Crystal & Space group & Method & DOS at E$_F$ [per eV per atom] \\
\hline
YCoSi$_2$ & P2$_1$/m & r²SCAN & 0.37 \\
TiPdCu$_4$ & F$\bar{4}$3m & r²SCAN & 0.33 \\
TaAuAl & I4mm & r²SCAN & 0.56 \\
MgRuSb & P4/nmm & r²SCAN & 0.61 \\
VNiPd2As2 & Pmc21 & r²SCAN & 0.38 \\
SrRhSn & C2/m & r²SCAN & 0.41 \\
Y6As2P3Se & C2/m & r²SCAN & 0.16 \\
Ba3AsBr2 & Immm & r²SCAN+rVV10 & 0.36 \\